Simulation summary

Ir(111) surface with a 1/4 ML (2×2) oxygen overlayer in fcc hollow sites, surface Ir atom (bonded to 9 Ir, and to N of the adsorbate; 1.0 Å below the adsorbate-free surface's top heavy atom; one of 2 alike) beside intact adsorbed Sn(NMe2)4, coverage 0.98 per nm²
functional: r²SCAN ΔSCF on r²SCAN+rVV10 geometries
remark: its lab check passed, but had no case like this; partly dissociated, with a bond stretched by over 18%
core-level Ir 4f7/2 binding energy (from the Fermi level, calibrated to one measured line): 60.45 eV
core-level Ir 4f7/2 binding-energy shift (relative to the substrate's own line): -0.36 eV
initial-state part of the Ir 4f7/2 shift (relative to the substrate's own line): -0.47 eV
final-state (screening) part of the Ir 4f7/2 shift (relative to the substrate's own line): 0.11 eV